DFT results

DFT-r2SCAN run on (111) face of silicon with every top atom singly terminated by hydrogen and a subsequent HCl loading of 5.2 nm⁻², recoil ejection of SiCl3 from the surface, SiCl₃ group with 1 Si–Si back-bond and its Si at 1.72 Å below the outermost atom, launched as a whole along the outward normal, 1.15 nm² surface cell, T = 0 K (remark: this method missed its lab check on differences between elements' cohesive energies) finished: frozen-atom removal energy (to take neutral SiCl3 far away with every atom frozen) = 3.09 eV
ωB97M-V//r²SCAN+rVV10 with a CCSD(T) cluster correction run on α-cristobalite SiO2(101) with 4.9 single silanols per nm², reaction O-Zr(NMe2)3* + NH3 → O-Zr(NH2)(NMe2)2* + HNMe2 (co-reactant's ligand exchange; following O-H* + Zr(NMe2)4 → O-Zr(NMe2)3* + HNMe2; the grafted Zr is bonded to one O and one OH of the surface), 1.63 nm² cell (remark: not checked against measurements) finished: adsorption energy before reaction (negative if bound) = -0.79 eV
PBE0-D3(BJ)//ωB97X-D3(BJ) run on TeOCl₂ + O channel of gas-phase TeO₂Cl₂ dissociation (remark: not checked against measurements) finished: bond dissociation energy at 0 K = 1.89 eV
r²SCAN on HSE06 geometries run on β-Si₃N₄, nitrogen monovacancy next to titanium at the silicon position, charge -3, spin 1, on the N site with 3 Si at a mean 1.74 Å, about Cs symmetry, nucleus: Si with 4 N at 1.67 to 1.77 Å, 2.95 Å from the atom with the most spin, mean of 2 alike (remark: the ground state is unsure; the isotropic part lacks core polarization) finished: isotropic ²⁹Si hyperfine coupling a = -9.96 MHz, axial ²⁹Si hyperfine coupling b (A∥ = a + 2b) = 0.56 MHz
PBEsol on r²SCAN+rVV10 geometries run on CaTiO₃ in the perovskite structure with 1 Sc and 1 F substituting for Ti and O, respectively, per 8 f.u., minimum-energy configuration among those sampled, fully optimized, P1 symmetry, a ≤ b ≤ c in pseudocubic notation (remark: not checked against measurements) finished: mean Born effective charge of Ca along a = 2.39 e, mean Born effective charge of Ca along b = 2.42 e, mean Born effective charge of Ca along c = 2.50 e, mean Born effective charge of Ti along a = 6.62 e, mean Born effective charge of Ti along b = 6.62 e, mean Born effective charge of Ti along c = 6.32 e
scalar-relativistic r²SCAN run on isolated He⁰–Be⁰ atom pair, lowest electronic state identified finished: highest occupied orbital energy (1.2 Å apart) = -4.30 eV, highest occupied orbital energy (1.3 Å apart) = -4.39 eV, highest occupied orbital energy (1.4 Å apart) = -4.51 eV, highest occupied orbital energy (1.5 Å apart) = -4.64 eV, highest occupied orbital energy (1.6 Å apart) = -4.78 eV, highest occupied orbital energy (1.8 Å apart) = -5.03 eV
RPBE ΔSCF on r²SCAN+rVV10 geometries run on bare NiSi(010), in the setting Pnma, whose b is the shortest axis, Ni atom (in C3NiO3; bonded to 3 C, and to Si and 2 Ni of the surface) of reacted Ni(CO)4 (split into C3NiO3 (on Ni and Si) and CO (on Ni)), coverage 0.89 per nm² (remark: not checked against measurements; the thin slab distorts; the surface is metastable, as it has a lower form; other products may be lower; less sure for a transition metal in a compound) finished: core-level Ni 2p3/2 binding-energy shift (relative to Ni bonded to 4 C in gaseous Ni(CO)4, after adding the adsorbate-free surface's work function) = -2.95 eV
DFT-HSE06 run on body-centered tetragonal NbO₂ (I4₁/a, No. 88), arsenic in an interstitial position (remark: this charge state isn't settled) finished: distance from the As atom to its nearest neighbour, O (charge +1) = 1.88 Å, distance from the As atom to its nearest neighbour, O (charge -1) = 1.97 Å, distance from the As atom to its nearest neighbour, Nb (charge -3) = 2.45 Å
RPBE on rescaled r²SCAN geometries run on NbAs (I4₁md, No. 109), unsupported 0.69-nm-thick nanosheet with (100) faces, made, 4 atomic planes, ordered array of 2.4 H adatoms per nm² on the upper surface, at 300 K, current flow in the [010] direction (remark: not checked against measurements; a slightly lower magnetic state may exist; for the clean film: a slightly lower magnetic state may exist) finished: ratio to the clean film's ballistic conductance (along the same crystal direction) = 0.826
r²SCAN-D4//ωB97X-D3(BJ) run on gas-phase dissociative ionization e⁻ + TaCl4(SMe) → TaCl3(SMe)⁺ + Cl + 2 e⁻ (remark: not checked against measurements) finished: thermochemical threshold energy at 0 K = 10.57 eV
r²SCAN+rVV10 run on onefold-coordinated O atom bonded to a single Al near the interface of amorphous Al₂O₃ on monolayer WSe₂, 1.0 Å into the amorphous Al2O3 from interface 2, Fermi level at the VBM of monolayer WSe2, against H2 molecules (remark: one site in one model; not checked against measurements) finished: formation energy from the H-passivated site (charge 0) = 2.84 eV
a mean-field microkinetic model on RPBE//rev-vdW-DF2 (worse than guessing on published processes) run on Al₃Ta film grown by thermal ALD from successive Ta(CH₃O)₅, Al(CH₃)₂Cl and H₂ exposures, in that order, on Al-terminated Al₃Ta(110), doses: 10 Pa for 2 s then 100 Pa for 10 s then 100 Pa for 10 s, with 5 s purges (remark: this model missed its lab check; the model has no sink for the precursor's carbon, so any that stays limits growth; saturation is unsure, as dense layers rebuild the surface; no growth of Al3Ta, with solid Al2O3 favoured; that may be false, as this functional puts deposition too far uphill; the co-reactant alone keeps depositing its own metal; not yet steady) finished: net Al growth per cycle (300 °C) = 0.65 atoms/nm², net Ta growth per cycle (300 °C) = 0.0067 atoms/nm²
CCSD(T)//ωB97X-D3(BJ) run on reaction of MoOF₄ with CH₃OH to form MoO(CH₃O)F₃ and HF in the gas phase (remark: the same calculation in ωB97M-V missed its lab check on transition metals' reaction enthalpies) finished: reaction enthalpy at 298 K = -14.8 kJ/mol
harmonic transition-state theory on r²SCAN+rVV10//rev-vdW-DF2 run on reaction Mo((CH3)3CNH)((CH3)3CN)(NH2)* → Mo((CH3)3CNH2)((CH3)3CN)(NH)* on Mo/N-terminated β-Mo2N(001) (remark: the same calculation in rev-vdW-DF2 missed its lab check on barriers; the program warned about an electronic state) finished: log10 of the forward rate constant in s⁻¹ (200 °C) = -1.1, log10 of the forward rate constant in s⁻¹ (300 °C) = 1.6, log10 of the forward rate constant in s⁻¹ (400 °C) = 3.5
HSE06 on r²SCAN+rVV10 geometries run on freestanding ZrO₂ membrane with (001) faces and 6 cation layers, derived from the polar oIII polymorph (Pca2_1), polar axis c, with 1 × (3 O replaced by 2 N) on each face per 27 Å² cell, faces named by its polarization as cut (remark: not checked against measurements) finished: energy of the crystal that it was cut from relative to the bulk monoclinic (P21/c) phase = 62.7 meV per cation
rev-vdW-DF2 run on W(CO)₆ on clean Rh(111), coverage 1.01 per nm², reacted: split into WC4O4 (on Rh) and 2 × CO (on Rh), 2 W-C bonds opened (remark: the same calculation in r2SCAN+rVV10 missed its lab check; other products may be lower) finished: reactive adsorption energy from the gas (negative if exothermic) = -3.96 eV
PBEsol ΔSCF on r²SCAN+rVV10 geometries run on gaseous trimethyl(methylcyclopentadienyl)platinum (Pt(MeCp)Me3), Pt atom (bonded to 8 C), isolated gas-phase molecule (remark: its lab check passed, but lacked some of these elements; its calibration, in a metal, may not carry over; less sure for a transition metal in a compound) finished: core-level Pt 4f7/2 binding energy (from the vacuum level, calibrated to one measured line) = 78.70 eV
ωB97M-V/SMD//B3LYP-D4 run on Sn-O bond breaking by F⁻(aq) in SnO₂ modeled as a Sn(OH)₃-OSn(OH)₃ cluster, 1 further explicit water, etchant at 1 mol/L, a path on which the metal first binds the new group (remark: this method missed its lab check; the metal has fewer neighbors than in many solids, so may react far more easily than its film; the metal may hold too few waters; with so few waters the separated reactants lie too high, so the etchant seems too reactive; ωB97M-V's barriers on metals are below measured ones; forms with a further bridge, which can be much lower, were left out) finished: Gibbs energy barrier at 25 °C (largest rise from the reactants or any minimum reached first) = 70.7 kJ/mol, log10 of the Eyring rate per bond in s⁻¹ (25 °C, 1 mol/L of etchant) = 0.4
r²SCAN on r²SCAN+rVV10 geometries run on a free-standing (101) film of 8 cation layers cut from polar orthorhombic (Pca21) Hf0.5Zr0.5O2, polar axis c, Hf and Zr in alternate planes, at -1.5% biaxial strain, bare, faces named by its polarization as cut (remark: not checked against measurements) finished: energy of the equally strained crystal that it was cut from relative to the bulk monoclinic (P21/c) phase without strain = 79.5 meV per cation
r²SCAN + T-matrix and Boltzmann transport run on 3C-SiC, zinc at the silicon position, neutral charge state, spin magnetic moment 2 μB (remark: this method missed its lab check; leaves out scattering by the defect's spin or reorientation; may not be converged in the phonon mesh; rough, as it's largely extrapolated to long waves; rough, as its spin state depends on the k-points) finished: lattice thermal conductivity at 300 K (1e21 defects/cm³) = 74.3 W/(m K)
DFT-r2SCAN run on a-Ga-Zn-O (Ga:Zn = 5:1) containing an Cl_i defect, charge -1, as a chloride ion, with Cl bonded to Ga at 2.34 Å, Ga at 2.42 Å (remark: a learned potential made the glass) finished: highest harmonic wavenumber of the defect's atoms, with the host held = 292 cm-1, Bader charge of that Cl = -0.65 e
PBE0-D3(BJ)//ωB97X-D3(BJ) run on gas-phase dissociative electron attachment e⁻ + GaMe(iPr) → Ga(iPr) + CH3⁻ (remark: not checked against measurements) finished: thermochemical threshold energy at 0 K = 1.57 eV
rev-vdW-DF2 run on the reaction N2* → 2 N* on Si-terminated MnP-type RhSi(011) (axes b < a < c) (remark: a much lower path may exist) finished: N-N distance in the transition state (breaking bond) = 2.10 Å, magnitude of the transition state's imaginary frequency (rigid slab) = 354 cm-1, net Bader charge on the adsorbate in the transition state = -2.30 e, zero-point correction to the forward barrier = -0.02 eV
r²SCAN with semicore states run on InGaZnO₄ in a low-density amorphous state at 4.75 g/cm³, In atom (bonded to 6 O at 2.05 to 2.42 Å), non-defective cell, melt-quench realization 6 (remark: such values missed their lab check, which had only other elements; a learned potential made the glass) finished: quadrupole coupling C_Q of ¹¹⁵In = 407 MHz